r2SCAN predicts that Ga4Cu3IrSr2 [P-4m2] has an interband ε2 (3 eV) of 6.3 and an interband ε2 (5 eV) of 7.2.